First-principles data

* amorphous Hf62Zr38 oxide: r²SCAN with HSE06's shift (remark: a learned potential made the glass) calculated Tauc optical gap 5.20 eV, refractive index n at λ = 633 nm 2.118
* amorphous Zr86Bi9Ti5 oxide: r²SCAN with HSE06's shift (remark: a learned potential made the glass) calculated Tauc optical gap 4.64 eV, refractive index n at λ = 633 nm 2.234
* a-Y₀.₆₆Nb₀.₂₈Ti₀.₀₆O₁.₈₁: r²SCAN with HSE06's shift (remark: a learned potential made the glass) calculated Tauc optical gap 4.55 eV, refractive index n at λ = 633 nm 2.100
* a-Zr₀.₅₂Al₀.₃₇Sc₀.₁₁O₁.₇₆: r²SCAN with HSE06's shift (remark: a learned potential made the glass) calculated Tauc optical gap 5.29 eV, refractive index n at λ = 633 nm 2.015
* amorphous Si50Te50 oxide: r²SCAN with HSE06's shift (remark: a learned potential made the glass) calculated Tauc optical gap 3.65 eV, refractive index n at λ = 633 nm 1.846
* a-In₀.₃₉Si₀.₂₆Sn₀.₂₆Zn₀.₀₉O₁.₇₁₅: r²SCAN with HSE06's shift (remark: a learned potential made the glass) calculated Tauc optical gap 2.83 eV, refractive index n at λ = 633 nm 1.917
* a-Si₀.₅₂Al₀.₃₇Ca₀.₁₁O₁.₇₀₅: r²SCAN with HSE06's shift (remark: a learned potential made the glass) calculated Tauc optical gap 6.64 eV, refractive index n at λ = 633 nm 1.550
* a-Si₀.₇₆Sr₀.₂₄O₁.₇₆: r²SCAN with HSE06's shift (remark: a learned potential made the glass) calculated Tauc optical gap 6.55 eV, refractive index n at λ = 633 nm 1.556